Formula & System & Theory & Remark & Result \\
\hline
isolated system of one neutral chromium atom and one neutral gallium atom & lowest electronic state found, classical scattering by the repulsive part of the potential, by centre-of-mass energy & scalar-relativistic CCSD(T) & not checked against measurements; less sure, as one determinant describes the pair poorly & momentum-transfer cross section at 100 eV 3.61 Å²; momentum-transfer cross section at 300 eV 2.17 Å²; momentum-transfer cross section at 1000 eV 1.10 Å²; momentum-transfer cross section at 3000 eV 0.571 Å² \\
isolated system of one neutral calcium atom and one neutral bismuth atom & lowest electronic state found, classical scattering by the repulsive part of the potential, by centre-of-mass energy & scalar-relativistic LDA & not checked against measurements & momentum-transfer cross section at 100 eV 5.12 Å²; momentum-transfer cross section at 300 eV 3.09 Å²; momentum-transfer cross section at 1000 eV 1.63 Å²; momentum-transfer cross section at 3000 eV 0.845 Å² \\
isolated system of one neutral carbon atom and one neutral fluorine atom & lowest electronic state found, classical scattering by the repulsive part of the potential, by centre-of-mass energy & scalar-relativistic PBE0 & not checked against measurements & momentum-transfer cross section at 100 eV 1.17 Å²; momentum-transfer cross section at 300 eV 0.660 Å²; momentum-transfer cross section at 1000 eV 0.258 Å²; momentum-transfer cross section at 3000 eV 0.0853 Å² \\
isolated system of one neutral iron atom and one neutral tellurium atom & lowest electronic state found, classical scattering by the repulsive part of the potential, by centre-of-mass energy & scalar-relativistic r2SCAN & not checked against measurements & momentum-transfer cross section at 100 eV 4.45 Å²; momentum-transfer cross section at 300 eV 2.80 Å²; momentum-transfer cross section at 1000 eV 1.49 Å²; momentum-transfer cross section at 3000 eV 0.791 Å² \\
isolated system of one neutral sulfur atom and one neutral lead atom & lowest electronic state found, classical scattering by the repulsive part of the potential, by centre-of-mass energy & scalar-relativistic MP2 & not checked against measurements & momentum-transfer cross section at 100 eV 4.47 Å²; momentum-transfer cross section at 300 eV 2.76 Å²; momentum-transfer cross section at 1000 eV 1.49 Å²; momentum-transfer cross section at 3000 eV 0.754 Å² \\
an isolated pair of neutral He and In atoms & lowest electronic state found, classical scattering by the repulsive part of the potential, by centre-of-mass energy & scalar-relativistic Hartree-Fock & not checked against measurements & momentum-transfer cross section at 100 eV 1.76 Å²; momentum-transfer cross section at 300 eV 0.855 Å²; momentum-transfer cross section at 1000 eV 0.352 Å²; momentum-transfer cross section at 3000 eV 0.130 Å² \\
an isolated pair of neutral Li and Tl atoms & lowest electronic state found, classical scattering by the repulsive part of the potential, by centre-of-mass energy & scalar-relativistic MP2 & not checked against measurements & momentum-transfer cross section at 100 eV 2.43 Å²; momentum-transfer cross section at 300 eV 1.28 Å²; momentum-transfer cross section at 1000 eV 0.565 Å² \\
isolated system of one neutral fluorine atom and one neutral tantalum atom & lowest electronic state found, classical scattering by the repulsive part of the potential, by centre-of-mass energy & scalar-relativistic Hartree-Fock & not checked against measurements & momentum-transfer cross section at 100 eV 2.93 Å²; momentum-transfer cross section at 300 eV 1.82 Å²; momentum-transfer cross section at 1000 eV 0.966 Å²; momentum-transfer cross section at 3000 eV 0.475 Å² \\
isolated system of one neutral zirconium atom and one neutral ruthenium atom & lowest electronic state found, classical scattering by the repulsive part of the potential, by centre-of-mass energy & scalar-relativistic ωB97M-V & not checked against measurements & momentum-transfer cross section at 100 eV 4.35 Å²; momentum-transfer cross section at 300 eV 2.96 Å²; momentum-transfer cross section at 1000 eV 1.74 Å²; momentum-transfer cross section at 3000 eV 0.916 Å² \\
isolated system of one neutral neon atom and one neutral gold atom & lowest electronic state found, classical scattering by the repulsive part of the potential, by centre-of-mass energy & scalar-relativistic Hartree-Fock & not checked against measurements & momentum-transfer cross section at 100 eV 3.57 Å²; momentum-transfer cross section at 300 eV 2.16 Å²; momentum-transfer cross section at 1000 eV 1.11 Å²; momentum-transfer cross section at 3000 eV 0.549 Å² \\
an isolated pair of neutral Xe and Lu atoms & lowest electronic state found, classical scattering by the repulsive part of the potential, by centre-of-mass energy & scalar-relativistic Hartree-Fock & not checked against measurements & momentum-transfer cross section at 100 eV 6.19 Å²; momentum-transfer cross section at 300 eV 3.79 Å²; momentum-transfer cross section at 1000 eV 2.10 Å²; momentum-transfer cross section at 3000 eV 1.17 Å² \\
isolated system of one neutral lutetium atom and one neutral gold atom & lowest electronic state found, classical scattering by the repulsive part of the potential, by centre-of-mass energy & scalar-relativistic MP2 & not checked against measurements & momentum-transfer cross section at 100 eV 5.32 Å²; momentum-transfer cross section at 300 eV 3.57 Å² \\
isolated system of one neutral oxygen atom and one neutral tellurium atom & lowest electronic state found, classical scattering by the repulsive part of the potential, by centre-of-mass energy & scalar-relativistic Hartree-Fock & not checked against measurements & momentum-transfer cross section at 100 eV 3.21 Å²; momentum-transfer cross section at 300 eV 1.90 Å²; momentum-transfer cross section at 1000 eV 0.919 Å²; momentum-transfer cross section at 3000 eV 0.417 Å² \\
isolated system of one neutral magnesium atom and one neutral chlorine atom & lowest electronic state found, classical scattering by the repulsive part of the potential, by centre-of-mass energy & scalar-relativistic MP2 & not checked against measurements & momentum-transfer cross section at 100 eV 2.87 Å²; momentum-transfer cross section at 300 eV 1.49 Å²; momentum-transfer cross section at 1000 eV 0.686 Å²; momentum-transfer cross section at 3000 eV 0.275 Å² \\
isolated system of one neutral magnesium atom and one neutral lutetium atom & lowest electronic state found, classical scattering by the repulsive part of the potential, by centre-of-mass energy & scalar-relativistic LDA & not checked against measurements & momentum-transfer cross section at 100 eV 3.78 Å²; momentum-transfer cross section at 300 eV 2.17 Å²; momentum-transfer cross section at 1000 eV 1.11 Å²; momentum-transfer cross section at 3000 eV 0.560 Å² \\
isolated system of one neutral magnesium atom and one neutral phosphorus atom & lowest electronic state found, classical scattering by the repulsive part of the potential, by centre-of-mass energy & scalar-relativistic MP2 & not checked against measurements; less sure, as one determinant describes the pair poorly & momentum-transfer cross section at 100 eV 2.61 Å²; momentum-transfer cross section at 300 eV 1.40 Å²; momentum-transfer cross section at 1000 eV 0.637 Å²; momentum-transfer cross section at 3000 eV 0.250 Å² \\